Calculated properties

We ran r²SCAN+rVV10 on a shorted Hf₀.₅Zr₀.₅O₂-based FeCAP (Pca21 phase, (111) orientation) with Rh(111) electrodes (6 cation planes thick, ordered alloy, fcc Rh strained to fit the film, abrupt single-domain model, polarization counted from cubic fluorite, with 1/2 O added for each outermost cation at its top interface, polarized away from the top interface, planes counted from the interface that the polarization points away from) (remark: not checked against measurements) and found that its mean Bader charge per cation in cation plane 1 is 2.65 e, its mean Bader charge per cation in cation plane 2 is 2.68 e, its mean Bader charge per cation in cation plane 3 is 2.68 e, its mean Bader charge per cation in cation plane 4 is 2.67 e, its mean Bader charge per cation in cation plane 5 is 2.67 e and its mean Bader charge per cation in cation plane 6 is 2.55 e.